Simulation summary

| crystal | symmetry | system | method | remark | result |
|---|---|---|---|---|---|
| Zn$_2$OSe | I-42d | (110) slab, 5.4 Å film | SG4 | - | electron affinity 4.0 eV |
| Gd$_2$Au$_2$Sn | P4/mbm | - | r2SCAN meta-GGA | - | cell volume per atom 24 Å³/atom |
| HfMn$_2$P$_2$ | - | thin (100)-oriented layer, about 8 Å thick (on the ordered crystal's own axes), with Fe for the outermost Mn | DFT (PBEsol) | - | avg. NN distance r$_{NN}$ 2.267 Å; geometric thickness (center to center of the outermost atoms) 5.896 Å; nearest-neighbour separation between a substitutional atom and the host film 2.119 Å |
| LaPd$_4$Ge$_2$ | P4$_2$/mnm | (001) slab, 3.9 Å film | r2SCAN meta-GGA | - | avg. NN distance r$_{NN}$ 2.507 Å; distance between the top and bottom atomic planes of the slab 2.444 Å; minimum interatomic distance 2.427 Å |
| CaRh$_6$As$_4$ | P-6m2 | Sn at the As position (9-fold site), 1 in 12 | r2SCAN meta-GGA | - | lattice constant a 7.275 Å; cell length c 3.780 Å; average nearest-neighbor distance at the 9-coordinate dopant site 2.631 Å; relative change in volume per atom 1.507 % |
| Al$_7$As$_2$Sb$_5$ | P1 | - | r2SCAN meta-GGA | - | lattice constant a 4.268 Å; lattice constant b 4.269 Å; cell length c 24.55 Å |
| Ir$_2$Ni$_8$Zn | C2/m | Ag at the Ir position, 1 in 6 | r2SCAN meta-GGA | doubtful: two programs disagree under PBEsol | M$_{tot}$ per cell 18.07 μ_B |
| LaRuIn4 | - | (001) film, about 15 Å thick (on the ordered crystal's own axes) | MS-PBEl | doubtful: the average over energy may be far from the value at the Fermi level itself, and can even change the other way | N(E) within ~0.2 eV of E$_F$ 0.484 states/eV per atom |